DFT results

At the r²SCAN+rVV10 level, SrCaBe2O4 (100) [I-4] (remark: perhaps lowered by a distortion) shows a surface energy of 0.87 J/m2.
At the r²SCAN level, B2 MgAu (211) shows a surface energy of 1.03 J/m2.
According to r²SCAN, the (011) surface of Hg8Cd7PdO16 [P21/c] (remark: perhaps lowered by a distortion) has a surface energy of 0.84 J/m2.
At the r²SCAN level, marcasite-type NaO2 (101) shows a surface energy of 0.22 J/m2.
At the r²SCAN+U+rVV10 level, BaLa2NiO5 (001) [P-421m] shows a surface energy of 0.32 J/m2.
At the r²SCAN level, the (0001) surface of ZnBe2N2 [P-3m1] shows a surface energy of 1.11 J/m2.
According to r²SCAN, Zr3GeC2 (10-11) [P63/mmc] has a surface energy of 2.08 J/m2.
According to r²SCAN, WRe3C2 (20-21) [P-6m2] has a surface energy of 3.73 J/m2.
At the r²SCAN level, Ba3Cu2ScInO5Te2 (150) [Cmce] shows a surface energy of 0.74 J/m2.
According to r²SCAN, the (101) surface of Be7C2N2 [Pmma] (remark: may be polar) has a surface energy of 1.51 J/m2.
According to r²SCAN+rVV10, ScAl3Te6 (10-10) [P-31c] (remark: may be polar) has a surface energy of 0.42 J/m2.
At the r²SCAN level, TbCoGe2 (001) [Cmcm] (non-spin-polarized) shows a surface energy of 1.24 J/m2.
At the r²SCAN level, NaGaGeO4 (110) [Pna21] (remark: may be polar) shows a surface energy of 1.08 J/m2.
According to r²SCAN, the (011) surface of Li2O [Pnma] has a surface energy of 0.83 J/m2.
At the r²SCAN+rVV10 level, Pt7Te (100) [Fm-3m] (same orientation, cut at a different position) shows a surface energy of 1.36 J/m2.
According to r²SCAN, CuZn2InSe4 (102) [I-42m] has a surface energy of 0.44 J/m2.
At the r²SCAN level, Cu2In2TeS3 (11-1) [C2] shows a surface energy of 0.43 J/m2.
At the r²SCAN level, GaSnTaO6 (010) [Pbcn] shows a surface energy of 0.85 J/m2.
At the r²SCAN+U level, Mn3(AsO4)2 (110) [P4332] (remark: may be polar) shows a surface energy of 0.77 J/m2.
According to r²SCAN, the (100) surface of LiCuBeSnS4 [I-4] has a surface energy of 0.86 J/m2.
According to r²SCAN, Ti2FeCo3GaGe (0001) [R3m] has a surface energy of 2.40 J/m2.
According to r²SCAN, NiBe3 (110) [Fm-3m] (non-spin-polarized) has a surface energy of 2.26 J/m2.
At the r²SCAN level, hexagonal delafossite CuScO2 (21-30) shows a surface energy of 1.11 J/m2.
At the r²SCAN level, the (10-1) surface of Ag5Au2In5(SO4)12 [P-1] shows a surface energy of 0.35 J/m2.